DFT results

Within r2SCAN, O vacancy with 2 added H atoms near the amorphous Hf0.5Zr0.5O2/amorphous SiO2 interface (1.2 Å into the amorphous Hf0.5Zr0.5O2 from interface 1) (remark: one site in one model; not checked against measurements) is found to have an E_bind (>0 if bound) with respect to 2 separate H_i at 4.5 Å inside a-Hf0.5Zr0.5O2, EF at the a-Hf0.5Zr0.5O2 conduction-band minimum of -3.28 eV.